{"formula": "orthorhombic lanthanum aluminum germanide La3Al2Ge2", "sg": "No. 71", "xc": "r2SCAN", "maximum local magnetic moment [Bohr magnetons]": 0.20, "saturation magnetization [T]": 0.00, "absolute value of the spin polarization at EF [%]": 0.00, "min(E_non-FM) − EFM [meV per magnetic atom]": -5}
{"formula": "orthorhombic calcium magnesium oxide Ca3MgO4", "sg": "No. 65", "xc": "the RPA on formation and cohesion (on r²SCAN's orbitals)", "E_coh (RPA) [eV per atom]": 5.09, "energy of formation from the elements within the RPA [eV per atom]": -3.11}
{"formula": "CsCl-type FeCo", "xc": "r²SCAN, harmonic", "r2SCAN wavenumber of the lowest Γ-point optical phonon (negative when imaginary) [cm⁻¹]": 279, "largest vibrational wavenumber at the Brillouin-zone centre (r2SCAN, LO shift omitted) [cm⁻¹]": 279, "DFT (r2SCAN) frequency of the lowest-lying period-doubling lattice mode (imaginary taken as negative) [cm⁻¹]": 187, "r²SCAN minimum phonon frequency (negative if imaginary, otherwise set to 0) [cm⁻¹]": 0, "maximum phonon frequency (r2SCAN) [cm⁻¹]": 315, "mean phonon wavenumber at the r²SCAN level [cm⁻¹]": 234}
{"formula": "trigonal strontium bismuth oxide SrBi2O6", "sg": "No. 162", "xc": "r2SCAN", "K0 [GPa]": 83}
{"formula": "tetragonal potassium cadmium zinc fluoride K2CdZnF6", "sg": "No. 123", "xc": "HSE06", "calculated band gap [eV]": 5.52}
{"formula": "monoclinic NiGeO2", "sg": "No. 14", "xc": "r²SCAN+U", "maximum local magnetic moment [Bohr magnetons]": 1.66, "saturation magnetization [T]": 0.00, "min(E_non-FM) − EFM [meV per magnetic atom]": -1}
{"formula": "tetragonal Fe6CoAl intermetallic", "sg": "No. 123", "case": "(113) surface plane", "xc": "r2SCAN", "γ_surf [J/m^2]": 2.48}
{"formula": "MnFeB2", "sg": "Pmc21", "case": "(102) surface", "xc": "r2SCAN", "γ_surf [J/m^2]": 2.17}